{"compound": "CuAu-I ordered In₀.₅Ga₀.₅As", "system": "Hᵢ–Hᵢ center, ordered alloy, lowest-energy configuration for each charge state", "method": "HSE", "remark": "not checked against measurements", "relaxation volume in charge state 0 [Å³]": 6.0, "slope of the defect formation energy versus biaxial strain in the (001) plane (tensile positive) for charge state 0 [meV/%]": -22, "slope of the formation energy with tensile strain under uniaxial stress along [100] of the tetragonal cell, charge 0 [meV/%]": -11}
{"compound": "C54 TiSi2", "space_group": "Fddd", "system": "Rh on Ti's site", "method": "GGA-PBEsol", "remark": "not checked against measurements", "trace of the relaxation volume tensor [Å³]": -4.1, "biaxial strain coefficient of the formation energy, (001) plane, tensile strain positive [meV/%]": 71, "formation energy change per unit tensile strain under [100] uniaxial stress [meV/%]": 45}